Computed values

Calculations on diffusion of the Ir vacancy along the Σ3 (111)[1-10] symmetric tilt grain boundary in CsCl-type IrAl with RPBE (remark: not checked against measurements) yield an E_seg relative to the same defect in bulk IrAl (negative = bound) of 1.08 eV.